Calculated properties

crystal & space group & system & theory & remark & result \\
\hline
Sn2S3Se & Cm & sheet, 1 layer & r2SCAN+D3(BJ) & - & average nearest-neighbor distance ⟨dNN⟩ 2.592 Å; out-of-plane distance between the outermost atoms 3.075 Å; lattice parameter a 3.700 Å; b-axis lattice constant 6.399 Å \\
(010)-oriented orthorhombic ordered PbS0.5Se0.5 surface & Fmmm, No. 69 & 15.0 Å film & r2SCAN+rVV10 & - & ionisation energy 4.59 eV \\
(010)-oriented monoclinic La6PSb5 surface & C2/m, No. 12 & 20.3 Å film & HSE06 hybrid DFT & doubtful: it includes the strain energy of another functional's geometry & specific surface energy 0.97 J/m² \\
B11 TiAu & - & Y replacing Ti, 1 in 16 & MS1 & - & density of states within about 0.4 eV of the Fermi energy 0.605 states/eV per atom \\
(110)-oriented tetragonal Ti4TaAl5 surface & P4/mmm, No. 123 & 4.0 Å film & r2SCAN meta-GGA & - & E_vac − EF 4.03 eV \\
tetragonal Y2Sn3Sb & I41/amd, No. 141 & - & DFT-LDA & - & density of states within about 0.4 eV of the Fermi energy 0.377 states/eV per atom \\
monoclinic NbW6 & C2/m, No. 12 & - & optB88-vdW & - & density of states within about 0.4 eV of the Fermi energy 0.434 states/eV per atom \\
rhombohedral Mg2VIn3S8 & R-3m, No. 166 & neutral Mg-on-In antisite, 28-atom cell, from the pure elements & DFT (PBEsol) & - & defect formation energy -1.18 eV \\
monoclinic ordered Mg0.125Cd0.5Zn0.375S & Pm, No. 6 & neutral Cd vacancy defect (site 4 of 4), 32-atom cell & r2SCAN+D3(BJ)-ATM & doubtful: the moment doesn't fit the electron count, so bands are partly filled on this k-mesh & calculated width of the largest electronic gap close to EF 1.645 eV; calculated gap between the highest occupied and lowest unoccupied levels 0.000 eV \\
(001)-oriented orthorhombic VAlF5 surface & Immm, No. 71 & 7.6 Å film & CHGNet 0.3.0 (machine-learned potential) & - & specific surface energy 0.75 J/m² \\
Rb2RuCl4Br2 & I4/mmm & (100) surface, 3.6 Å film & r2SCAN meta-GGA & - & maximum local spin moment 1.480 Bohr magnetons \\
trigonal Sc3GeS2 & P-3m1, No. 164 & Co replacing Ge, 1 in 4 & DFT (PBEsol) & - & energy of substitution 1.83 eV \\
rhombohedral PtCu6 & R-3m, No. 166 & - & r2SCAN meta-GGA & - & lattice parameter a 4.085 Å; lattice parameter c 17.61 Å \\
Rh7In & Fm-3m & neutral Rh vacancy (next to 12 Rh), 32-atom cell & r2SCAN+rVV10 & - & density of states within about 0.4 eV of the Fermi energy 1.033 states/eV per atom \\
(100)-oriented tetragonal BaMn2C2 surface & I4/mmm, No. 139 & 8.9 Å film & r2SCAN meta-GGA & - & density of states within about 0.2 eV of the Fermi energy 0.599 states/eV per atom; spin polarisation in the vicinity of the Fermi level 11.39 %; maximum local spin moment 2.588 Bohr magnetons \\
orthorhombic ordered SrAu2Ga1.5Al0.5 & C222, No. 21 & Ag replacing Au (site 3 of 3), 1 in 12 & DFT (PBEsol) & - & energy of substitution 0.95 eV \\
orthorhombic Cu4MnHgGe2Te8 & Amm2, No. 38 & - & HSE06 hybrid DFT & - & net spin moment 0.31 μ_B/atom \\
(001)-oriented tetragonal Ti2Rh surface & I4/mmm, No. 139 & 9.7 Å film & r2SCAN meta-GGA & - & average nearest-neighbor distance ⟨dNN⟩ 2.626 Å; film thickness t from the outermost nuclear positions 7.905 Å; smallest interatomic separation 2.573 Å \\
AgBC4N4 & P-43m & Cr substituting for Ag, 1 in 4 & r2SCAN meta-GGA & - & lattice parameter a 5.683 Å; mean distance between the dopant and its 4 nearest neighbours 2.038 Å; relative variation of the volume per atom -3.160 % \\
monoclinic Sc4AgAuHgAl & C2/m, No. 12 & - & r2SCAN+D3(BJ) & doubtful: it includes the strain energy of another functional's geometry & enthalpy of mixing ΔH_mix from the R-3m end members Sc4Ag2HgAl and Sc4Au2HgAl -3.187 meV per atom \\
monoclinic CaLa2Se4 & P2/m, No. 10 & Bi replacing Ca, 1 in 4 & r2SCAN meta-GGA & - & energy of substitution 5.11 eV \\
tetragonal Au3Ag12In & P4/mmm, No. 123 & - & r2SCAN meta-GGA & - & density of states within about 0.4 eV of the Fermi energy 0.266 states/eV per atom \\
Y2Rh3Si & R-3m & neutral B interstitial, 24-atom cell, from the pure elements & DFT-LDA & doubtful: it includes the strain energy of another functional's geometry & defect formation energy 1.00 eV \\
(11-20)-oriented rhombohedral PtPdNi2 surface & R-3m, No. 166 & 4.0 Å film & DFT (PBEsol) & - & average nearest-neighbor distance ⟨dNN⟩ 2.467 Å; film thickness t from the outermost nuclear positions 2.646 Å; smallest interatomic separation 2.291 Å \\